First-principles data

HSE06 ΔSCF on r2SCAN+rVV10 geometries gives a surface Hf atom (bonded to 5 F and 3 O; 1.8 Å below the surface's top heavy atom; one of 3 alike) of fluorinated monoclinic HfO2(-111), with 18.3 F per nm² (remark: its lab check passed, but had no case like this; the surface is metastable, as it has a lower form; its calibration, in a metal, may not carry over; less sure for a transition metal in a compound) a core-level Hf 4f7/2 binding energy (from the vacuum level, calibrated to one measured line) of 24.70 eV.